Simulation summary

Ir2RuZr3 (Cmmm), 193Ir Mössbauer spectrum | r²SCAN | quadrupole splitting (Ir) 0.89 mm/s | field gradient Vzz (Ir) 5.79 ×10²¹ V/m² | field gradient's asymmetry (Ir) 0.04
In2IrSn (Cmcm), 193Ir Mössbauer spectrum | r²SCAN | quadrupole splitting (Ir) 1.24 mm/s | field gradient Vzz (Ir) 7.30 ×10²¹ V/m² | field gradient's asymmetry (Ir) 0.81
Ir2Se4Zn (Fd-3m), 193Ir Mössbauer spectrum | r²SCAN | quadrupole splitting (Ir) -1.94 mm/s | field gradient Vzz (Ir) -12.6 ×10²¹ V/m² | field gradient's asymmetry (Ir) 0.00
AuGaN2Zr4 (P-6m2), 197Au Mössbauer spectrum | r²SCAN | quadrupole splitting (Au) -5.47 mm/s | field gradient Vzz (Au) -51.5 ×10²¹ V/m² | field gradient's asymmetry (Au) 0.00
TaMnIrZn (I-4m2), 193Ir Mössbauer spectrum | r²SCAN | quadrupole splitting (Ir) -0.04 mm/s | field gradient Vzz (Ir) -0.26 ×10²¹ V/m² | field gradient's asymmetry (Ir) 0.00
AuIr2Zn4 (Cmmm), 193Ir Mössbauer spectrum | r²SCAN | quadrupole splitting (Ir) -2.66 mm/s | field gradient Vzz (Ir) -17.3 ×10²¹ V/m² | field gradient's asymmetry (Ir) 0.06
AuCaGe2Pt (P4/nmm), 197Au Mössbauer spectrum | r²SCAN | quadrupole splitting (Au) -0.23 mm/s | field gradient Vzz (Au) -2.15 ×10²¹ V/m² | field gradient's asymmetry (Au) 0.00
AuInTi (P63/mmc), 197Au Mössbauer spectrum | r²SCAN | quadrupole splitting (Au) 1.94 mm/s | field gradient Vzz (Au) 18.2 ×10²¹ V/m² | field gradient's asymmetry (Au) 0.13
TaNiAu (C2/m), 197Au Mössbauer spectrum | r²SCAN | quadrupole splitting (Au) -0.53 mm/s | field gradient Vzz (Au) -4.44 ×10²¹ V/m² | field gradient's asymmetry (Au) 0.89
AuO8RhS2 (C2/m), 197Au Mössbauer spectrum | r²SCAN | quadrupole splitting (Au) -2.29 mm/s | field gradient Vzz (Au) -21.1 ×10²¹ V/m² | field gradient's asymmetry (Au) 0.36
Y6IrS5 (C2/m), 193Ir Mössbauer spectrum | r²SCAN | quadrupole splitting (Ir) 1.28 mm/s | field gradient Vzz (Ir) 8.20 ×10²¹ V/m² | field gradient's asymmetry (Ir) 0.30
IrNiSn2 (Pnnm), 193Ir Mössbauer spectrum | r²SCAN | quadrupole splitting (Ir) -3.81 mm/s | field gradient Vzz (Ir) -23.2 ×10²¹ V/m² | field gradient's asymmetry (Ir) 0.62
Lu3Ir (Pnma), 193Ir Mössbauer spectrum | r²SCAN | quadrupole splitting (Ir) 2.78 mm/s | field gradient Vzz (Ir) 17.3 ×10²¹ V/m² | field gradient's asymmetry (Ir) 0.50
IrSn6Sr2 (Amm2), 193Ir Mössbauer spectrum | r²SCAN | quadrupole splitting (Ir) -2.14 mm/s | field gradient Vzz (Ir) -13.3 ×10²¹ V/m² | field gradient's asymmetry (Ir) 0.53
Bi3Ir3O11 (Pn-3), 193Ir Mössbauer spectrum | r²SCAN | quadrupole splitting (Ir) 2.78 mm/s | field gradient Vzz (Ir) 16.2 ×10²¹ V/m² | field gradient's asymmetry (Ir) 0.84
AuBa2CIr (P4/mmm), 193Ir Mössbauer spectrum | r²SCAN | quadrupole splitting (Ir) -14.44 mm/s | field gradient Vzz (Ir) -93.6 ×10²¹ V/m² | field gradient's asymmetry (Ir) 0.00
Ag3Br7Ir (Cm), 193Ir Mössbauer spectrum | r2SCAN+rVV10 | quadrupole splitting (Ir) 1.30 mm/s | field gradient Vzz (Ir) 8.42 ×10²¹ V/m² | field gradient's asymmetry (Ir) 0.04
AuPdSc2 (P4/mmm), 197Au Mössbauer spectrum | r²SCAN | quadrupole splitting (Au) -0.33 mm/s | field gradient Vzz (Au) -3.09 ×10²¹ V/m² | field gradient's asymmetry (Au) 0.00
Au2Cu6Mn (C2/m), 197Au Mössbauer spectrum | r²SCAN | quadrupole splitting (Au) 0.65 mm/s | field gradient Vzz (Au) 5.62 ×10²¹ V/m² | field gradient's asymmetry (Au) 0.74
BaAuSn (Imm2), 197Au Mössbauer spectrum | r²SCAN | quadrupole splitting (Au) 5.06 mm/s | field gradient Vzz (Au) 47.6 ×10²¹ V/m² | field gradient's asymmetry (Au) 0.12
Au2LaY (P4/mmm), 197Au Mössbauer spectrum | r²SCAN | quadrupole splitting (Au) 1.61 mm/s | field gradient Vzz (Au) 13.3 ×10²¹ V/m² | field gradient's asymmetry (Au) 0.96
FeGaIrO6 (P-31c), 193Ir Mössbauer spectrum | r²SCAN | quadrupole splitting (Ir) 0.94 mm/s | field gradient Vzz (Ir) 6.03 ×10²¹ V/m² | field gradient's asymmetry (Ir) 0.30
YCuAuGa2 (P4/nmm), 197Au Mössbauer spectrum | r²SCAN | quadrupole splitting (Au) -0.77 mm/s | field gradient Vzz (Au) -7.23 ×10²¹ V/m² | field gradient's asymmetry (Au) 0.00
Ba6AuSe2I3 (C2/m), 197Au Mössbauer spectrum | r2SCAN+rVV10 | quadrupole splitting (Au) -0.08 mm/s | field gradient Vzz (Au) -0.74 ×10²¹ V/m² | field gradient's asymmetry (Au) 0.36